tetragonal AlNi2Hf2Sb in No. 122 was studied in r2SCAN+rVV10, where its volume equals 17.7 Å³ per atom.
Within DFT-PBEsol, tetragonal Ru2WTi3 in No. 123 is found to have a volume of 14.6 Å³ per atom.
Within r2SCAN+rVV10, hexagonal TiSiO4 in No. 186 is found to have a volume of 20.5 Å³ per atom.
Mg4TaNbO9 in P3c1 was studied in DFT-r2SCAN, where its volume equals 10.7 Å³ per atom.
Within DFT-PBEsol, cubic BiNb12Sb3 in No. 202 is found to have a volume of 18.1 Å³ per atom.
orthorhombic Mg2BaS3 in No. 71 was studied in DFT-HSE06, where its volume equals 23.0 Å³ per atom.
Within SCAN+rVV10, orthorhombic AgPtMg2Ba in No. 42 is found to have a volume of 23.7 Å³ per atom.
Ti4NiZn in P4/mmm was studied in SevenNet-0 (machine-learned potential) (remark: doubtful: it relaxed to a cell whose proportions differ from the given one's by over 8%), where its volume equals 15.5 Å³ per atom.